Calculated properties

| crystal | system | functional | remark | thermochemical threshold energy at 0 K [eV] |
|---|---|---|---|---|
| the gas-phase dissociative electron attachment e⁻ + TiCl2(NH2)2 → TiCl(NH2)2 + Cl⁻ | - | ωB97M-V//ωB97X-D3(BJ) | not checked against measurements; unsure, as CCSD(T) disagrees | 0.49 |
| gas-phase ion-pair formation e⁻ + nacnac → CH3NC(CH3)CHCCH3⁻ + NMe⁺ (rearranged) + e⁻ | parent molecule: the neutral radical of the N,N'-dimethyl-2,4-pentanediiminato ligand | ωB97M-V//ωB97X-D3(BJ) | not checked against measurements | 10.43 |
| electron-attachment-induced fragmentation of vapor-phase SiFCl$_2$I into SiFCl$_2$⁻ and neutral I | - | r2SCAN-D4//ωB97X-D3(BJ) | not checked against measurements | 0.52 |
| HfCl$_2$⁻ formation through loss of neutral OH in DEA to gaseous HfCl$_2$(OH) | - | PBE0-D3(BJ)//ωB97X-D3(BJ) | not checked against measurements | 4.37 |
| gas-phase dissociative ionization e⁻ + Si(OH)(OMe)3 → Si(OH)(OMe)2⁺ + OCH3 + 2 e⁻ | - | B2GP-PLYP-D3(BJ)//ωB97X-D3(BJ) | not checked against measurements | 11.49 |
| gas-phase dissociative electron attachment e⁻ + MgCp(NCO) → MgCp⁻ + NCO | - | B2GP-PLYP-D3(BJ)//ωB97X-D3(BJ) | not checked against measurements | 4.04 |
| electron-induced dipolar dissociation of gaseous BCl(NH$_2$)$_2$ into BCl(NH$_2$)⁺ and NH$_2$⁻ | - | B2GP-PLYP-D3(BJ)//ωB97X-D3(BJ) | not checked against measurements | 11.60 |
| the gas-phase dissociative ionization e⁻ + IrF3 → IrF2⁺ + F + 2 e⁻ | - | PBE0-D3(BJ)//ωB97X-D3(BJ) | not checked against measurements | 13.53 |
| gas-phase ion-pair formation e⁻ + AlEt2Cl → AlEtCl⁻ + C2H5⁺ + e⁻ | - | B2GP-PLYP-D3(BJ)//ωB97X-D3(BJ) | not checked against measurements | 9.81 |
| gas-phase ion-pair formation e⁻ + Al(dmae) → Al⁺ + dmae⁻ + e⁻ | dmae: 2-dimethylaminoethoxo | ωB97M-V//ωB97X-D3(BJ) | not checked against measurements | 9.24 |
| ionizing electron–molecule collision e + Hf(NCO) → NCO + Hf⁺ + 2e in the gas phase | - | r2SCAN-D4//ωB97X-D3(BJ) | not checked against measurements; an atom's spin-orbit lowering may be too small | 11.77 |
| dissociative (e,2e) reaction of gas-phase BH$_3$(OH$_2$) leading to neutral BH$_2$(OH$_2$) and the H⁺ ion | - | r2SCAN-D4//ωB97X-D3(BJ) | not checked against measurements | 17.77 |
| the gas-phase dissociative ionization e⁻ + In(CH2tBu)Cl2 → In(CH2tBu)Cl⁺ + Cl + 2 e⁻ | - | B2GP-PLYP-D3(BJ)//ωB97X-D3(BJ) | not checked against measurements | 10.41 |
| electron-impact cracking of ReI$_4$ gas to ReI$_3$⁺ + I + 2e⁻ | - | PBE0-D3(BJ)//ωB97X-D3(BJ) | not checked against measurements | 9.84 |
| dissociative electron ionisation of isolated C$_6$F$_{12}$O (products: CF$_3$CFC(O)CF$_2$CF$_3$, CF$_3$⁺, 2 e⁻) | parent molecule: perfluoro(2-methyl-3-pentanone) | B2GP-PLYP-D3(BJ)//ωB97X-D3(BJ) | this method's mean absolute error is over its lab check's limit | 12.41 |
| electron-attachment-induced fragmentation of gaseous Al(OH) into OH⁻ and a neutral aluminum atom | - | CCSD(T)//ωB97X-D3(BJ) | not checked against measurements | 3.84 |